- cubic copper (space group Fm-3m, No. 225), scandium replacing copper at the 60-degree (1/2)⟨110⟩ dislocation, 1/2⟨110⟩(111) slip system, dislocation line along ⟨110⟩, one defect every 7.6 Å along the dislocation: DFT (PBEsol) bulk value of the shortest Sc bond length 2.56 angstrom, Löwdin charge of Sc in the bulk -0.18 e
- one extra Sc atom in amorphous SiC:H containing 42% H, q = +1, average of the lowest-energy sites of the cells: r2SCAN meta-GGA (remark: this method missed its lab check; the glass is a bond-switching model) shortest interatomic distance from Sc 1.91 angstrom
- cubic palladium (space group Fm-3m, No. 225), Sc_Pd at the 1/2⟨110⟩ edge dislocation, 1/2⟨110⟩(111) slip system, dislocation line along ⟨112⟩, one defect every 9.5 Å along the dislocation: DFT (PBEsol) bulk value of the shortest Sc bond length 2.74 angstrom, Löwdin charge of Sc in the bulk 0.39 e
- Sc dissolved interstitially in low-k organosilicate glass (SiCOH) with two CH3 groups for every three Si, q = +2, average of the lowest-energy sites of the cells: r2SCAN meta-GGA (remark: this method missed its lab check; the glass is a bond-switching model) shortest interatomic distance from Sc 2.21 angstrom